Simulation summary

CaYAuIn [P4mm] by DFT-r2SCAN => shortest Y–Au distance 3.03 Å, shortest Ca–Au distance 3.20 Å, shortest Y–In distance 3.30 Å
Ag2Br3Cl6 [C2/c] by r2SCAN+rVV10 => shortest Br–Cl distance 2.36 Å, shortest Ag–Cl distance 2.55 Å
FeAlO3 [Pnma] by r2SCAN+U => shortest Al–O distance 1.86 Å, shortest Fe–O distance 1.96 Å
MoPt2GeSi2 [Pmc21] by DFT-r2SCAN => shortest Pt–Si distance 2.39 Å, shortest Pt–Ge distance 2.49 Å, shortest Mo–Ge distance 2.56 Å
Sc2ZrNiCu2In3 [Amm2] by DFT-r2SCAN => shortest Ni–In distance 2.61 Å, shortest Cu–In distance 2.71 Å, shortest Sc–Cu distance 2.85 Å, shortest Zr–Cu distance 2.85 Å
Ti6NiSb2 [P-62m] by DFT-r2SCAN => shortest Ti–Ni distance 2.44 Å, shortest Ti–Sb distance 2.82 Å
Nb4AgAu5 [P4/mmm] by DFT-r2SCAN => closest Ag–Ag contact distance 2.89 Å, closest Au–Au contact distance 2.89 Å, shortest Nb–Au distance 2.89 Å, closest Nb–Nb contact distance 2.89 Å
TaRh6Sn [P4/mmm] by DFT-r2SCAN => closest Rh–Rh contact distance 2.71 Å, shortest Ta–Rh distance 2.71 Å, shortest Rh–Sn distance 2.75 Å
ZrTi2Ni2Pd2As4 [Pm] by DFT-r2SCAN => shortest Ni–As distance 2.32 Å, shortest Pd–As distance 2.47 Å, shortest Ti–As distance 2.57 Å, shortest Zr–As distance 2.70 Å
VSb3(PO4)4 [Pm] by r2SCAN+U => shortest P–O distance 1.51 Å, shortest V–O distance 1.88 Å, shortest Sb–O distance 1.95 Å
Cd2I3Br [Pmm2] by r2SCAN+rVV10 => shortest Cd–Br distance 2.64 Å, shortest Cd–I distance 2.79 Å
Y2AgAl3 [Cm] by DFT-r2SCAN => shortest Ag–Al distance 2.62 Å, closest Al–Al contact distance 2.64 Å, shortest Y–Ag distance 3.11 Å, shortest Y–Al distance 3.11 Å
ScIr2 [P63/mmc] by DFT-r2SCAN => closest Ir–Ir contact distance 2.54 Å, shortest Sc–Ir distance 3.02 Å
Co(NO3)2·2H2O [P21/c] by r2SCAN+U+rVV10 => shortest H–O distance 0.97 Å, shortest N–O distance 1.22 Å, shortest Co–O distance 2.04 Å
La2Pd21Si6 [Fm-3m] by DFT-r2SCAN => shortest Pd–Si distance 2.38 Å, closest Pd–Pd contact distance 2.68 Å, shortest La–Pd distance 2.88 Å
Ca6PdZn2 [Immm] by DFT-r2SCAN => closest Zn–Zn contact distance 2.41 Å, shortest Ca–Zn distance 2.99 Å, shortest Ca–Pd distance 3.04 Å
LiNd5Se8 [I-4] by r2SCAN+rVV10 => shortest Li–Se distance 2.90 Å, shortest Nd–Se distance 2.95 Å
KNpTe2 [R-3m] by r2SCAN+rVV10 => shortest Np–Te distance 3.18 Å, shortest K–Te distance 3.50 Å
Ba4Rh2AgZn [P-6m2] by r2SCAN+rVV10 => shortest Rh–Ag distance 2.61 Å, shortest Rh–Zn distance 2.61 Å, shortest Ba–Rh distance 3.32 Å
NaCu2HgCl6 [C2/c] by r2SCAN+U+rVV10 => shortest Cu–Cl distance 2.25 Å, shortest Hg–Cl distance 2.45 Å, shortest Na–Cl distance 2.69 Å
La2Pd5Zn5 [Pmmm] by DFT-r2SCAN => shortest Pd–Zn distance 2.61 Å, shortest La–Pd distance 2.99 Å
HfNbAu6 [C2/m] by DFT-r2SCAN => closest Au–Au contact distance 2.85 Å, shortest Nb–Au distance 2.85 Å, shortest Hf–Au distance 2.87 Å
Ho4Te3S4 [C2/m] by r2SCAN+rVV10 => shortest Ho–S distance 2.66 Å, closest Te–Te contact distance 2.80 Å, shortest Ho–Te distance 3.07 Å
Ba2BN2Br [R-3m] by r2SCAN+rVV10 => shortest B–N distance 1.34 Å, shortest Ba–N distance 2.66 Å, shortest Ba–Br distance 3.45 Å
RaLaNiRuO6 [I-4] by r2SCAN+U => shortest Ru–O distance 1.97 Å, shortest Ni–O distance 2.08 Å, shortest La–O distance 2.50 Å, shortest Ra–O distance 2.75 Å
C6H6N2O [P21/c] by r2SCAN+rVV10 => shortest H–N distance 1.02 Å, shortest C–H distance 1.08 Å, shortest C–O distance 1.25 Å, shortest C–N distance 1.33 Å, closest C–C contact distance 1.39 Å
Ce2PuI6 [C2/m] by r2SCAN+rVV10 => shortest Pu–I distance 3.17 Å, shortest Ce–I distance 3.21 Å
BaPbCr2O8 [C2/m] by DFT-r2SCAN => shortest Cr–O distance 1.63 Å, shortest Pb–O distance 2.50 Å, shortest Ba–O distance 2.70 Å
K2NaNpBr8 [P2/m] by r2SCAN+rVV10 => shortest Np–Br distance 2.75 Å, closest Br–Br contact distance 2.85 Å, shortest Na–Br distance 2.94 Å, shortest K–Br distance 3.20 Å
Na2Ca3HfO6 [C2/m] by DFT-r2SCAN => shortest Hf–O distance 2.12 Å, shortest Ca–O distance 2.29 Å, shortest Na–O distance 2.40 Å
LaPdAl3 [Pnma] by DFT-r2SCAN => shortest Pd–Al distance 2.43 Å, shortest La–Al distance 3.17 Å
Ni6Zn5In [Immm] by DFT-r2SCAN => shortest Ni–Zn distance 2.45 Å, shortest Ni–In distance 2.59 Å